First-principles data

compound & symmetry & case & functional & remark & result \\
\hline
amorphous InGaZnO4 (cooled at 3 K/ps) & - & O atom (bonded to 1 In and 2 Zn; 2.99 Å from the defect) at interstitial H (charge -1; as H on metal; nearest metals Zn at 1.8 Å, In at 2.0 Å, In at 2.4 Å, Ga at 2.7 Å and Ga at 2.7 Å) & DFT (r2SCAN) & not checked against measurements; a learned potential made the glass; usually not the lowest form at this charge; without the cell's charged background, about 0.2 eV higher per unit of positive charge; with the core hole its sign may differ & initial-state O 1s binding-energy shift (relative to its element's mean in the defect-free film) -0.44 eV; initial-state O 1s binding-energy shift (relative to the same atom without the defect) -0.17 eV \\
a-Si3N4 with an areal density of 4.3 per nm² for NH2 and 4.3 per nm² for NH & - & bis(ethylcyclopentadienyl)ruthenium adsorbed on a full inhibitor layer of acetylacetone (enol) (bound by Hacac + NH2* → C5H7O2* + NH3; 3.4 per nm²), 1.16 nm² supercell & transition-state theory on optB88-vdW//r2SCAN+rVV10 & not checked against measurements; one patch of a glass that a learned potential made; the slab has a lower form; with estimated vibrations & Arrhenius activation energy of molecular desorption (250 °C) 0.84 eV; log10 of the rate constant of molecular desorption in s⁻¹ (150 °C) 8.2; log10 of the rate constant of molecular desorption in s⁻¹ (250 °C) 10.1; log10 of the rate constant of molecular desorption in s⁻¹ (350 °C) 11.4 \\
gaseous RhI4⁺ & - & triplet, rearranged, cation of: rhodium tetraiodide & ωB97X-D3(BJ) & a ground state's spin is unsure & zero-point energy 0.074 eV; lowest harmonic wavenumber 31 cm-1; highest harmonic wavenumber 272 cm-1 \\
surface obtained by adsorbing 5.2 HF per nm² on the bare (101) face of anatase TiO2 & - & removal of one surface atom as H2O(g), 1.16 nm² surface cell & r2SCAN+rVV10 & not checked against measurements; an upper bound & removal energy (at the easiest site found, with any ligands taken from the surface) 1.47 eV \\
GaAs (F-43m) with 6.25% of the As atoms replaced by N (1.4×10²¹ cm⁻³) & - & periodic neutral impurities, r2SCAN lattice of the undoped host, spin-orbit coupling neglected & LAK on r2SCAN geometries & not checked against measurements & number of free carriers per dopant in the host's bands 0.00 \\
bare Ru(0001) & - & reaction [CH3O3S]* + Ru(tmm)(CO)3 → [CH3O3S]Ru(tmm)(CO)2* + CO (Ru(tmm)(CO)3 = tricarbonyl(trimethylenemethane)ruthenium) at a full inhibitor layer of methanesulfonic acid (bound by MeSO3H → CH3SO3* + ½ H2; 5.7 per nm²), 1.57 nm² cell & optB88-vdW//r2SCAN+rVV10 & not checked against measurements; a product has no bond to the surface, and might desorb & reaction energy (from the separated reactants to the adsorbed products) 0.00 eV; reaction energy (from the separated reactants to the separated products) 0.15 eV \\
unsupported orthorhombic GeO2(100) film (α-PbO2 type, Pbcn, 4 cation layers) & - & Miller indices referred to a 4.3 × 5.3 × 4.8 Å cell, clean surface & r2SCAN+rVV10 & this method missed its lab check & change from the bulk in the spacing between cation layers 1 and 2 (counted from the surface, mean of both faces) -1.6 %; change from the bulk in the spacing between cation layers 2 and 3 (counted from the surface, mean of both faces) -0.5 % \\
α-alumina & No. 167 & vacancy-H pair (Vac_{O}–H_{i}), charge -1, C1 symmetry, local vibrational mode: the highest of 3, mainly a stretch of Al-H & HSE06 at r2SCAN's lattice & rough, as the stretch pulls hard on its neighbours & harmonic wavenumber 2236 cm-1 \\
substitutional C on the Cl site in freestanding BiOCl monolayer & - & - & dielectric-dependent range-separated hybrid r2SCAN & a further charge may be stable & most stable charge with Fermi level in mid gap 2 e; highest stable charge 2 e; lowest stable charge -2 e \\
cubic BAs & F-43m & Fe on B's site, charge +1, no free-carrier scattering & HSE06 (partly with r2SCAN force constants) + T-matrix and Boltzmann transport & the same calculation in r2SCAN missed its lab check on dopants that give free carriers; from a small supercell, whose images affect the defect strongly & threshold defect concentration (lowering the lattice thermal conductivity at 300 K by 10%) 4.6e+17 cm⁻³; threshold defect concentration (lowering the lattice thermal conductivity at 300 K by 50%) 5.1e+18 cm⁻³ \\
ordered Hf0.5Zr0.5O2 & No. 7 & native O interstitial (O_{i}), polar orthorhombic phase, Hf and Zr in alternate (001) planes, charge -1, spin 1/2, about C1 symmetry, nucleus: O with 1 O at 2.00 Å, 2 Zr at 2.07 to 2.09 Å and 1 Hf at 2.33 Å, part of the defect, 2.0 Å from the atom with the most spin & hybrid DFT (HSE06) & this charge is never the stable one & net p spin on the atom (in its PAW sphere) 0.326 electrons \\
bare MgO(100) slab & - & etch step CH3Cl(g) → CH3 (on 1 O) + Cl (on 1 Mg) (CH3Cl breaking its C-Cl bond), 1.41 nm² surface cell & rev-vdW-DF2//r2SCAN+rVV10 & not checked against measurements & adsorption energy before reaction (negative if bound) -0.32 eV; reaction energy (from the separated reactants to the product) -0.21 eV \\
L12 TaRh3 & Pm-3m & averaged over orientations, single crystal with fully diffuse surfaces & r2SCAN+SOC + a Boltzmann size-effect model & not checked against measurements; its bulk resistivity comes from a calculation that missed its lab check & square-wire resistivity at 295 K (5 nm wide) 28.7 μΩ cm; square-wire resistivity at 295 K (10 nm wide) 18.8 μΩ cm; square-wire resistivity at 295 K (20 nm wide) 13.6 μΩ cm; square-wire resistivity at 295 K (50 nm wide) 10.5 μΩ cm \\
the 180° domain wall on (010) in polar orthorhombic (Pca21) HfO2 & - & with the tetragonal pattern reversed and the polar layers shifted by half a cell, at -3% biaxial strain across the polar axis & r2SCAN+rVV10 & not checked against measurements; the cell's two walls differ & wall energy 338.4 mJ/m²; barrier for the whole wall to move one step (with oxygen staying in its cation tetrahedron) 339.0 mJ/m²; field that removes the barrier for the whole wall to move at 0 K (with oxygen staying in its cation tetrahedron) 12 MV/cm \\
gas-phase reaction PbCl3⁻ → PbCl2⁻ + Cl & - & - & ωB97M-V//ωB97X-D3(BJ) & not checked against measurements & dissociation energy at 0 K 4.09 eV \\
Ta4N5 & I4/m & dissolved Cu, rich limits set by the pure elements or spontaneous vacancies, ignoring other compounds & RPBE on r2SCAN geometries & not checked against measurements; this route is in doubt & equilibrium activation energy of diffusion as an interstitial, from its most stable site (Ta-rich) 5.11 eV; equilibrium activation energy of diffusion as an interstitial, from its most stable site (N-rich) 5.24 eV \\